Calculated properties

Compound; System; Method; Remark; Segregation energy from its most stable form, off the lattice sites beside an empty Co site, in bulk CoSi2 (negative if bound) [eV]
Mo substituted on the Co sublattice at the Si-terminated CoSi2(111) ‖ β-Si3N4(0001) coincidence interface; solute replacing the most open Co atom, one per 0.49 nm², 4:1 surface-cell coincidence, 0° rotation, strain on Si3N4 -1.2% and -1.2%; r2SCAN meta-GGA; "not checked against measurements; an idealized interface, with no sites tried inside the Si3N4; depends on the coverage, as the cell is narrow"; -1.30